Computed values

We ran r2SCAN+D3(BJ) on In4TeSeS2 (space group Cm, no. 8) and found that its calculated density is 5.029 g/cm³, its average nearest-neighbor distance is 2.585 Å, its unit-cell edge length a is 17.33 Å, its b lattice parameter is 4.030 Å, its c is 6.943 Å and its interaxial angle β in the conventional cell is 96.13 °.
When In3Mg2 (space group R-3m, no. 166) is calculated with PBEsol, the softest optical mode frequency at q = 0 (negative if unstable) is 41.50 1/cm.